{"formula": "amorphous InGaZnO4", "case": "O atom (bonded to 2 Ga and 1 Zn; 2.72 Å from the defect) at an O vacancy (charge 0; the missing O was bonded to 1 In, 2 Ga and 1 Zn; nearest metals Ga at 1.5 Å, Ga at 1.7 Å, Zn at 2.2 Å, In at 2.4 Å and Ga at 3.5 Å)", "xc": "r2SCAN", "remark": "not checked against measurements; a learned potential made the glass; with the core hole its sign may differ", "initial-state O 1s binding-energy shift (relative to its element's mean in the defect-free film) [eV]": -0.11, "initial-state O 1s binding-energy shift (relative to the same atom without the defect) [eV]": 0.31}
{"formula": "amorphous indium gallium zinc oxide with an atomic ratio of In:Ga:Zn = 2:1:1", "case": "O atom (bonded to 1 In, 1 Ga and 1 Zn; 3.55 Å from the defect) at an O vacancy (charge +2; the missing O was bonded to 2 In and 2 Zn; nearest metals Zn at 2.2 Å, Zn at 2.4 Å, In at 2.5 Å, In at 2.7 Å and Ga at 2.9 Å)", "xc": "r2SCAN", "remark": "not checked against measurements; a learned potential made the glass; includes a lasting rearrangement of the glass; without the cell's charged background, about 0.2 eV higher per unit of positive charge; with the core hole its sign may differ", "initial-state O 1s binding-energy shift (relative to its element's mean in the defect-free film) [eV]": -0.02, "initial-state O 1s binding-energy shift (relative to the same atom without the defect) [eV]": 0.02}